At the PBE level, a (112̄0)-oriented PdTeSe surface (P3m1) (7.8 Å slab) shows a near-Fermi-level density of states (DOS, window half-width ≈ 0.2 eV) of 0.529 states/eV per atom.

According to PBE, a (110)-oriented fct iron platinum surface (3.8 Å slab) has a near-Fermi-level density of states (DOS, window half-width ≈ 0.2 eV) of 0.950 states/eV per atom, a spin polarisation in the vicinity of the Fermi level of -56.96 % and a largest atomic spin magnetic moment of 3.074 μB.